Computed values

Task: estimate the rev-vdW-DF2//r2SCAN+rVV10 result for the etch step Br2(g) → Br (on 1 O) + Br (on 2 In) (Br2 breaking its Br-Br bond) on bare (111)-oriented bixbyite In$_2$O$_3$ surface (1.78 nm² supercell) (remark: not checked against measurements).
Answer: E$_{ads}$ of the reactant (negative if bound) -0.80 eV and reaction energy ΔE$_r$ (product relative to isolated reactants) -1.31 eV

Task: estimate the ωB97M-V//r2SCAN+rVV10 result for the etch step CHF3(g) → CHF2 (on 1 O and 1 Ti) + F (on 1 Ti) (CHF3 breaking its C-F bond) on bare tetragonal SrTiO3(001), TiO2-ended (1.21 nm² cell) (remark: not checked against measurements).
Answer: reactant adsorption energy before reaction (negative means binding) -0.65 eV and ΔE from the separated reactants to the product -2.43 eV

Task: estimate the HSE06-D3(BJ)//r2SCAN+rVV10 result for the reaction PCl3(g) → PCl2* + Cl* (dissociative adsorption; PCl2 goes to the Si adatom and Cl to the Si rest atom) at an adatom and the nearest rest atom (bare Si and bare Si) on adatom-reconstructed clean Si(111)-2×2 (surface cell area 1.54 nm²) (remark: not checked against measurements).
Answer: reactant adsorption energy (negative if bound) -0.76 eV and ΔE$_{rxn}$ from the separated reactants to the product -3.01 eV

Q: What does HSE06-D3(BJ)//r2SCAN+rVV10 give for the etch step (*N)2(*NH)SiF + HF(g) → (*N)(*NH)SiF2 + *NH (HF breaking the Si-N back bond (to *N)) on amorphous Si3N4 with 4.3 NH2 and 4.3 NH per nm² (at the Si that starts bonded to F at 1.61, N at 1.70, N at 1.78 and N at 1.82 Å, whose 1.78 Å bond breaks, 1.16 nm² cell) (remark: not checked against measurements; a proton is already shared or passed in the adsorbed state; one patch of a glass that a learned potential made; one site of one small amorphous model; the surface is metastable, as it has a lower form)?
A: The E$_{ads}$ of the reactant (negative if bound) is -0.71 eV.

Task: estimate the HSE06-D3(BJ)//r2SCAN+rVV10 with a ωB97M-V cluster correction result for the etch step (*Ge)SiCl3 + HF(g) → *GeH + SiCl3F(g) (HF breaking the last Si-Ge back bond) on H/Ge(111) at a coverage of one H on every top-layer Ge atom (1.25 nm² supercell) (remark: not checked against measurements).
Answer: E$_{ads}$ of the reactant (negative if bound) -0.18 eV, net energy change from isolated reactants to isolated products -0.72 eV, relative energy of the adsorbed product state (separated reactants = 0) -1.02 eV and E$_{des}$ of the gaseous product 0.31 eV

Q: What does ωB97M-V//r2SCAN+rVV10 with a CCSD(T) cluster correction give for the ligand transfer F* + SnCl4 → Cl* + SnFCl3, which hands Cl to a top Si atom (originally bonded to 3 O and 1 F) on amorphous SiO$_2$ with 4.1 F/nm² (surface unit cell of 1.45 nm²) (remark: not checked against measurements; one patch of a glass that a learned potential made; the surface is metastable, as it has a lower form)?
A: The reactant adsorption energy before reaction (negative means binding) is -0.61 eV, the energy of reaction between the separated reactants and the separated products is 0.97 eV, the reaction energy with products still adsorbed, relative to the separated reactants is 0.64 eV and the E$_{des}$(product) is 0.32 eV.

Task: estimate the HSE06-D3(BJ)//r2SCAN+rVV10 result for the reaction GeH2(g) + H* → GeH3* (insertion in a surface bond) at a surface Sn atom next to Ge on hydrogen-covered germanium (001) 2×1 surface (surface cell area 2.56 nm²) (remark: not checked against measurements).
Answer: reactant adsorption energy (negative if bound) -1.13 eV and ΔE$_{rxn}$ from the separated reactants to the product -2.52 eV

Task: estimate the RPBE//r2SCAN+rVV10 result for the etch step (*Ge)2(*GeH)Si(OH) + HBr(g) → (*Ge)2SiBr(OH) + *GeH2 (HBr breaking the Si-Ge dimer bond) on Si$_{0.5}$Ge$_{0.5}$(100) with each Si–Ge dimer capped by OH at Si and H at Ge, alternating sides along the row (Si site with initial bond lengths Si-O 1.66 Å and Si-Ge 2.39, 2.39, 2.46 Å, breaking the 2.46 Å bond, 1.22 nm² cell) (remark: not checked against measurements; one random arrangement of the alloy).
Answer: E$_{ads}$ of the reactant (negative if bound) -0.08 eV and reaction energy ΔE$_r$ (product relative to isolated reactants) -0.28 eV

Q: What does HSE06-D3(BJ)//r2SCAN+rVV10 give for the etch step (*Si)3CH + HCl(g) → (*Si)3CCl + H2(g) (HCl replacing H) on 4H-SiC(000$\bar{1}$):H (1 H per top C) (0.98 nm² supercell) (remark: not checked against measurements; on the hexagonally stacked one of this polytype's two terraces)?
A: The E$_{ads}$ of the reactant (negative if bound) is -0.22 eV, the net energy change from isolated reactants to isolated products is 0.70 eV, the relative energy of the adsorbed product state (separated reactants = 0) is 0.63 eV and the E$_{des}$ of the gaseous product is 0.08 eV.

Task: estimate the HSE06-D3(BJ)//r2SCAN+rVV10 result for the ligand transfer F* + BCl3 → Cl* + BFCl2, which hands Cl to a top Ga atom (originally bonded to 5 F; already with 1 Cl in place of as many F) on 5-fold site on the GaF$_3$(01$\bar{1}$2) surface (surface unit cell of 2.01 nm²) (remark: not checked against measurements).
Answer: reactant adsorption energy before reaction (negative means binding) -1.08 eV

Q: What does HSE06-D3(BJ)//r2SCAN+rVV10 give for the reaction N2H4 → NHNH2* + H* (dissociative adsorption) on clean InP(110) (surface cell area 1.47 nm²) (remark: not checked against measurements)?
A: The reactant adsorption energy (negative if bound) is -1.35 eV, the ΔE$_{rxn}$ from the separated reactants to the product is -0.62 eV and the reaction energy at the most stable site found, from separated reactants to product is -0.70 eV.

Q: What does r2SCAN+rVV10 give for the reaction O-H* + SiH2Cl2 → O-SiH2Cl* + HCl (first ligand exchange) on hydroxylated α-Al2O3(0001), with 5.1 terminal OH and 5.1 bridging OH per nm² (1.37 nm² cell) (remark: not checked against measurements)?
A: The E$_{ads}$ before reaction (negative = bound) is -0.57 eV, the net energy change from isolated reactants to isolated products is -0.59 eV, the relative energy of the adsorbed product state before desorption (separated reactants = 0) is -0.77 eV and the ΔE$_{des}$ (gaseous product) is 0.17 eV.

Task: estimate the r2SCAN+rVV10 result for the reaction CCTBA → CO* + C11H10Co2O5* (dissociative adsorption) on clean molybdenum (110) surface (surface cell area 1.12 nm²) (remark: not checked against measurements).
Answer: reactant adsorption energy (negative if bound) -6.01 eV, ΔE$_{rxn}$ from the separated reactants to the product -5.76 eV and reaction energy at the most stable site found, from separated reactants to product -8.01 eV

Q: What does r2SCAN+rVV10 give for the etch step O2(g) → O (on 1 Mo and 1 S) + O (on 3 Mo) (O2 breaking its O-O bond) on monolayer MoS2, with one top S in 16 missing (1.40 nm² cell) (remark: not checked against measurements)?
A: The E$_{ads}$ of the reactant (negative if bound) is -2.23 eV and the reaction energy ΔE$_r$ (product relative to isolated reactants) is -3.90 eV.

Task: estimate the rev-vdW-DF2//r2SCAN+rVV10 result for the reaction O-H* + WF6 → O-WF5* + HF (first ligand exchange) on hydroxylated monoclinic HfO2(-111), with 2.3 terminal OH, 2.3 bridging OH and 2.3 H2O per nm² (1.31 nm² cell) (remark: not checked against measurements; includes a rearrangement of the surface).
Answer: E$_{ads}$ before reaction (negative = bound) -2.05 eV

Task: estimate the r2SCAN+rVV10 result for the ligand transfer F* + B(CH3)3 → CH3* + BF(CH3)2, which hands CH3 to a top Zr atom (originally bonded to 6 F) on (100) surface of β-ZrF$_4$ (surface unit cell of 1.54 nm²) (remark: not checked against measurements).
Answer: reactant adsorption energy before reaction (negative means binding) -0.34 eV, energy of reaction between the separated reactants and the separated products 0.77 eV, reaction energy with products still adsorbed, relative to the separated reactants -0.12 eV and E$_{des}$(product) 0.88 eV